Crystal & Space group & Theory & Bulk modulus B0 [GPa] \\
\hline
orthorhombic SrEu3Mg4Bi8 & Amm2, orthorhombic & MACE-MPA-0 (machine-learned potential) & 34 \\
rhombohedral Sc3C & R-3m, rhombohedral & DFT (PBEsol) & 72 \\
ZnCdSn2Sb4 & I-4 & DFT (PBEsol) & 45 \\
Zn6Se5Te & P31m & DFT (PBEsol) & 63 \\
CrRh2 & P63/mmc & DFT (PBEsol) & 280 \\
InGa2AlP2As2 & Fmm2 & hybrid DFT (HSE06) & 76 \\
rhombohedral ordered Ge2Sn0.5Si0.5N4 & R3m, rhombohedral & SevenNet-0 (machine-learned potential) & 216 \\
orthorhombic ordered In0.5Al0.5P0.25Sb0.75 & Cmm2, orthorhombic & DFT (r2SCAN) & 55 \\